DFT results

Formula & Symmetry & Case & Theory & Remark & Result \\
\hline
the reaction Zn(C2H5)2* + MoF6* → Zn(C2H5)2F* + MoF5* on Mo(110) & - & - & r2SCAN+rVV10//rev-vdW-DF2 & this method puts whole depositions too far uphill; an adsorbed state has a lower form, perhaps behind a barrier; a bond is so stretched that an adsorbate may be little more than its pieces & ΔE$_{r}$ (each adsorbed species calculated separately) -1.71 eV \\
SiFCH$_{3}$* → CH$_{3}$* + SiF* on the Si-terminated (10-11) surface of hexagonal MoSi$_{2}$ & - & - & harmonic transition-state theory on rev-vdW-DF2 & this method missed its lab check on barriers & log10 of the forward rate constant in s⁻¹ at 200 °C 0.8; log10 of the forward rate constant in s⁻¹ at 300 °C 2.8; log10 of the forward rate constant in s⁻¹ at 400 °C 4.2; log10(k$_{rev}$/s⁻¹) at 300 °C, per site at unit coverages 1.8 \\
WO3 & P21/c & C on O's site, on the 4e site with 2 W neighbours at a mean 1.97 Å, with the pure elements as reservoirs & HSE06 hybrid DFT & not converged with the cell's size; a lower state may be missing; not checked against measurements & defect formation energy at the valence band maximum (q = +5) -9.39 eV \\
adlayer of TaCp on Si-terminated TaSi2(10-12) & - & slab cell with a surface area of 1.53 nm² & r2SCAN+rVV10//rev-vdW-DF2 & not checked against measurements; may be too high, as it was run without spin & integral formation energy per adsorbate at 0.7 nm⁻², Ta(s)/CH$_{4}$(g)/H$_{2}$(g) references 4.03 eV; integral formation energy per adsorbate at 1.3 nm⁻², Ta(s)/CH$_{4}$(g)/H$_{2}$(g) references 4.09 eV \\